DFT results

Formula  Space group  Case  Theory  Remark  Result
gaseous WO2(OtBu)2  -  name: bis(tert-butoxo)dioxotungsten  PBE0-D3(BJ)//ωB97X-D3(BJ)  not checked against measurements  adiabatic IE 9.44 eV; EA (adiabatic) 0.69 eV; negative-ion vertical detachment energy 1.85 eV
monoclinic hafnium dioxide  P21/c  La replacing Hf complexed with Si replacing Hf, charge 0, spin 1/2, about C1 symmetry, nucleus: La with 7 O at 2.22 to 2.60 Å, part of the defect, 4.41 Å from the atom with the most spin  hybrid DFT (HSE06)  a lower, rearranged state exists  Voronoi atomic spin population ρ 0.006 electrons; s-orbital spin population in the atom's PAW sphere 0.001 electrons; spin-up minus spin-down p occupation in the atom's PAW sphere 0.004 electrons; f-electron spin density integrated over the atomic PAW sphere 0.001 electrons
Si(100)-(2×1), with one F on each dimer atom  -  F atom (in F4S, which has no bond to the surface; bonded to S; F-S 1.75 Å; one of 2 alike) of reacted SF6 (split into F4S (with no bond to the surface) and 2 × F (on Si)), coverage 0.85 per nm²  HSE06 ΔSCF on r²SCAN+rVV10 geometries  its lab check passed, but had no case like this; other products may be lower  EB(F 1s) (adsorbate-free surface E_vac = 0, calibrated to one experimental line) 691.03 eV
single Ir adatom on monolayer MoS2 under 1.5% of biaxial tension  -  -  transition-state theory on HSE06//r²SCAN+rVV10 with r²SCAN+rVV10's prefactor  the same calculation in r2SCAN+rVV10 missed its lab check on barriers  site-to-site jump frequency per path along the easiest direction at 25 °C 7.6e-05 s⁻¹; site-to-site jump frequency per path along the easiest direction at 100 °C 0.17 s⁻¹; site-to-site jump frequency per path along the easiest direction at 250 °C 1100 s⁻¹; site-to-site jump frequency per path along the easiest direction at 400 °C 150000 s⁻¹
Ir(111), with a quarter layer of O in fcc hollows (2×2)  -  C atom (bonded to O and Co; one of 4 alike) of intact adsorbed dicobalt hexacarbonyl tert-butylacetylene, coverage 0.98 per nm²  r²SCAN on r²SCAN+rVV10 geometries  at best metastable, as a reacted form is lower; a charge-transfer final state, so the main line may lie higher  Q_Bader of C (final state, incl. core-hole charge) 0.35 e; core-hole-induced increase in the adsorbate's Bader electron count (overestimates CT) 0.88
initially bare 4H-SiC(11-20), after adsorbing 7.5 I per nm²  -  removal of one surface atom as SiI4(g), 1.07 nm² cell  r²SCAN+rVV10  not checked against measurements; an upper bound  minimum removal energy over the sites sampled, any ligands coming from the surface 3.29 eV
β-gallia  C2/m  Li replacing Ga complexed with Zn replacing Ga, in its lowest form at each charge  DD-r²SCAN  not checked against measurements  relaxation volume for q = -1, EF at the VBM 6.9 Å^3; Ω_rel for q = -1 with EF at the conduction-band minimum -0.2 Å^3; biaxial strain coefficient of the formation energy ((001) plane, tensile strain positive) in charge state -1, Fermi energy at the valence-band maximum -207 meV/%; dE^f/dε under [100] uniaxial tension, charge state -1, EF = EV -126 meV/%
AlN(10-10) with NH2 and H coadsorbed one per site on all first-layer Al and N atoms respectively  -  band of the wag of NH2 bonded to Al (mixed with the rock of NH2 bonded to Al; the higher in wavenumber of 2 such; one mode per cell) at the reacting site after the step N-H* + HfCl4 → N-HfCl3* + HCl, 0.9 nm² cell  DFT (PBEsol)  not checked against measurements; the product may have lower forms  infrared intensity per cell for polarization perpendicular to the surface 2.4 km/mol